Simulation summary

According to SG4, indium-site hafnium (site 2 of 3) in In2Pt3 (P63/mmc) (substitution level 1/16) has a near-Fermi-level density of states (DOS, window half-width ≈ 0.4 eV) of 0.254 states/eV per atom.

At the DFT-LDA level, W substituting for Mo in MoMn2Ga (P4/mmm) (25% W) shows a near-Fermi-level density of states (DOS, window half-width ≈ 0.4 eV) of 1.113 states/eV per atom and a highest spin moment of any atom of 0.001 μ_B.

According to HSEsol, a two-dimensional (2D) nanosheet of HgINO3 (Pnma) (1 layer thick) has an ionization potential of 7.8 eV.

At the r²SCAN+rVV10 level, zinc-site gallium in zinc telluride (P6422) (substitution level 1/12) (remark: doubtful) shows a total spin moment per cell of 0.333 μ_B and a highest spin moment of any atom of 0.066 μ_B.